{"compound": "NbYON2", "space_group": "No. 26", "method": "r2SCAN", "VB1–VB2 splitting [eV]": 0.07}